Computed values

W3V4 (I4/mmm, #139) / r2SCAN / states at Fermi level with spin-orbit coupling: 1.05 per eV per atom / cohesive energy with spin-orbit coupling: 5.95 eV/atom
InZrRh2 (I4/mmm, #139) / r2SCAN / nearest neighbours (Rh–In): 2.81 Å / nearest neighbours (Rh–Zr): 2.81 Å
GaIrCa (Imma, #74) / r2SCAN / formation energy: -0.6 eV per atom
Ba2P7I (P2_1/m, #11) / r2SCAN+rVV10 / hole mass (along b): 0.28 m_e / hole mass (at 11° from a): 5.9 m_e / hole mass (at 11° from the normal to the ab plane): 22 m_e
CuMgLaSi2 (I-4m2, #119) / r2SCAN / unscreened plasma energy of free electrons: 3.16 eV / lowest plasmon: 14.32 eV / sunlight absorbed by an opaque piece: 49 % / daylight through a 10 nm film: 24 % / width of hyperbolic range: 0.00 eV / mean interband ε2 from 800 to 2500 nm: 20
ZnSiO3 (Pbca) / r2SCAN / mean Bader basin volume (Zn): 9.8 Å³ / mean Bader basin volume (Si): 2.8 Å³ / mean Bader basin volume (O): 14.3 Å³
HgLiNa2Br5 (Cmc2_1, #36) / r2SCAN+rVV10 / formation energy: -1.3 eV per atom
Fe2Sn(PO4)3 (R-3c) / r2SCAN+U / electron mass (in the ab plane): 3.2 m_e / electron mass (along c): 2.0 m_e
SrP3 (C2/m, #12) / r2SCAN shifted to the HSE06 gap / refractive index at long wavelengths: 3.08 / electronic permittivity: 9.46 / refractive index at 589 nm: 3.59 / birefringence at long wavelengths: 0.315 / birefringence at 589 nm: 0.399 / onset of direct absorption at 1 per μm: 1.25 eV
C7H13O8N (P1) / r2SCAN+rVV10 / electron effective mass: 5.60 electron masses
GaInPd2Sc4 (R-3m, #166) / r2SCAN / states at the Fermi level: 0.63 per eV per atom
RbAg3Te2 (C2/m) / r2SCAN+rVV10 shifted to the HSE06 gap / computed onset above band gap: 0.28 eV / onset of direct absorption at 10 per μm: 1.96 eV / direct absorption at 589 nm: 12 per μm / efficiency of an ideal solar cell 0.5 μm thick by direct absorption: 24.4 %
AlFe2 (C2/m, #12) / r2SCAN / resistivity times mean free path along worst axis: 14.0 ×10⁻¹⁶ Ω m² / spin polarisation of current: 72 %
Ca2Ni2Zn15 (R-3m) / r2SCAN / volume: 15 Å³ per atom
AlScAg2O4 (P-3m1, #164) / r2SCAN + SOC / r2SCAN gap with the coupling: 1.99 eV
Zn2GeSiP4 (I-4, #82) / r2SCAN / mean Bader basin volume (Zn): 14.3 Å³ / mean Bader basin volume (Ge): 16.4 Å³ / mean Bader basin volume (Si): 8.8 Å³ / mean Bader basin volume (P): 25.3 Å³
BaEu2Si3O10 (P21/m) / r2SCAN / other spins edge below the valence band top: 0.47 eV / other spins edge above the conduction band bottom: 3.77 eV
GaMgLiF6 (P4_2nm, #102) / r2SCAN / nearest neighbours (Ga–F): 1.89 Å / nearest neighbours (Mg–F): 1.98 Å / nearest neighbours (Li–F): 2.01 Å
C3H7CdCl2NO2 (Pna21) / r2SCAN+rVV10 / gap slope with pressure: 15.7 meV/GPa / computed gap slope with log volume: -0.32 eV / computed least direct gap slope with log volume: -0.32 eV / hydrostatic bulk modulus: 20.7 GPa
Zn2CrSbO6 (P21/m) / HSE06 / computed least direct gap: 3.28 eV / computed band gap with spin-orbit coupling: 3.18 eV
ZnY8P3Te4 (R-3m, #166) / r2SCAN+rVV10 / states at the Fermi level per eV per atom of its element (Y 4d): 0.41 / states at the Fermi level per eV per atom of its element (Zn 3d): 0.006 / states at the Fermi level per eV per atom of its element (P 3p): 0.038 / states at the Fermi level per eV per atom of its element (Te 5s): 0.003 / states at the Fermi level per eV per atom of its element (Te 5p): 0.060
Al3RuSc3Ge2 (P-62m, #189) / r2SCAN / mean interband ε2 from 800 to 2500 nm: 20
AlPd12Y4 (Im-3m, #229) / r2SCAN (remark: metallic, and in good metals electrons carry most of the heat) / bulk over shear modulus: 3.06 / longitudinal sound speed: 4.60 km/s / transverse sound speed: 2.19 km/s / mean sound speed: 2.47 km/s / Debye temperature: 284 K / minimum lattice thermal conductivity: 0.75 W/(m K)
Ga4NiY (Cmcm, #63) / r2SCAN / mean Bader basin volume (Y): 15.5 Å³ / mean Bader basin volume (Ni): 14.7 Å³ / mean Bader basin volume (Ga): 17.7 Å³
Rh2CoMn3As3 (Amm2, #38) / r2SCAN / site moments (Co): -0.96 μB / site moments (Rh): -0.06 μB
AlZr3Hf3Sb2 (P-62m, #189) / r2SCAN / reflectance (450 nm): 42 % / reflectance (550 nm): 55 % / reflectance (633 nm): 57 % / reflectance (650 nm): 58 %
InCuDy (P-62m, #189) / r2SCAN / volume: 21 Å³ per atom
ZnLa6Si2 (Immm, #71) / r2SCAN / mean Bader charge (La): 0.81 e / mean Bader charge (Zn): -1.68 e / mean Bader charge (Si): -1.58 e
Li3NbO4 (I4/mmm) / r2SCAN / nearest neighbours (Nb–O): 1.91 Å / nearest neighbours (Li–O): 2.05 Å
Fe2Co3Ni (Cmmm) / r2SCAN / site moments (Fe): 3.00 μB / site moments (Ni): 0.80 μB
BiIn3Hf12 (P4/mmm, #123) / r2SCAN / field gradient Vzz (Bi): -1.40 ×10²¹ V/m² / field gradient's asymmetry (Bi): 0.00 / quadrupole coupling size (Bi): 14.3 MHz / highest NQR line (Bi): 2.38 MHz
NASICON-type AgZr2P3O12 / r2SCAN + SOC / valence spin splitting: 0.00 meV / valence spin splitting coefficient α: 0.00 eV Å / conduction spin splitting: 0.00 meV / conduction spin splitting coefficient α: 0.00 eV Å